Computed values

[Boltzmann equation in PET-MAD, on a structure that the potential relaxed and DFT didn't] In4Sb2S9 (P-3c1, trigonal), temperature: 300: coherence (tunnelling) conductivity normalised to total κL at 300 K (BTE, MLIP force constants) = 36.55 %, fraction of the scattering of heat-carrying phonons arising from four-phonon (4ph) processes at 300 K in a Boltzmann transport calculation with a machine learning interatomic potential (MLIP) = 11.1 %, phonon mean-free-path at a normalised accumulated thermal conductivity of 0.5 at 300 K (Peierls–Boltzmann equation, ML interatomic potential) = 13.7 nm, 300 K lattice thermal conductivity (LTC) along a from the Peierls–Boltzmann equation using a machine-learned potential = 1.13 W/m·K, MLIP-BTE κl ∥ b at 300 K = 1.13 W/m·K, lattice thermal conductivity κL in the c direction at 300 K from the phonon BTE with a machine learning interatomic potential = 1.58 W/m·K
[Boltzmann equation in PET-MAD, on a structure that the potential relaxed and DFT didn't] AgZnInTe3 (Cm, monoclinic), temperature: 300: coherence (tunnelling) conductivity normalised to total κL at 300 K (BTE, MLIP force constants) = 2.16 %, fraction of the scattering of heat-carrying phonons arising from four-phonon (4ph) processes at 300 K in a Boltzmann transport calculation with a machine learning interatomic potential (MLIP) = 21.4 %, phonon mean-free-path at a normalised accumulated thermal conductivity of 0.5 at 300 K (Peierls–Boltzmann equation, ML interatomic potential) = 90.7 nm, 300 K lattice thermal conductivity (LTC) along a from the Peierls–Boltzmann equation using a machine-learned potential = 2.92 W/m·K, MLIP-BTE κl ∥ b at 300 K = 3.03 W/m·K, lattice thermal conductivity κL in the c direction at 300 K from the phonon BTE with a machine learning interatomic potential = 2.79 W/m·K
[Boltzmann equation in PET-MAD, on a structure that the potential relaxed and DFT didn't] indium monoantimonide (F-43m, cubic), temperature: 300: coherence (tunnelling) conductivity normalised to total κL at 300 K (BTE, MLIP force constants) = 1.12 %, fraction of the scattering of heat-carrying phonons arising from four-phonon (4ph) processes at 300 K in a Boltzmann transport calculation with a machine learning interatomic potential (MLIP) = 20.5 %, phonon mean-free-path at a normalised accumulated thermal conductivity of 0.5 at 300 K (Peierls–Boltzmann equation, ML interatomic potential) = 299.7 nm, 300 K lattice thermal conductivity (LTC) along a from the Peierls–Boltzmann equation using a machine-learned potential = 16.43 W/m·K, MLIP-BTE κl ∥ b at 300 K = 16.43 W/m·K, lattice thermal conductivity κL in the c direction at 300 K from the phonon BTE with a machine learning interatomic potential = 16.43 W/m·K; vs observed: thermal conductivity = 16 W/(m K) (sphalerite, 300 K), thermal conductivity = 0.166 W/(cm K), or 16.6 W/(m K) (300 K, lattice part)
[Boltzmann equation in PET-MAD, on a structure that the potential relaxed and DFT didn't] indium trifluoride (R-3c, rhombohedral), temperature: 300: coherence (tunnelling) conductivity normalised to total κL at 300 K (BTE, MLIP force constants) = 7.56 %, fraction of the scattering of heat-carrying phonons arising from four-phonon (4ph) processes at 300 K in a Boltzmann transport calculation with a machine learning interatomic potential (MLIP) = 16.9 %, phonon mean-free-path at a normalised accumulated thermal conductivity of 0.5 at 300 K (Peierls–Boltzmann equation, ML interatomic potential) = 13.4 nm, 300 K lattice thermal conductivity (LTC) along a from the Peierls–Boltzmann equation using a machine-learned potential = 3.75 W/m·K, MLIP-BTE κl ∥ b at 300 K = 3.75 W/m·K, lattice thermal conductivity κL in the c direction at 300 K from the phonon BTE with a machine learning interatomic potential = 6.86 W/m·K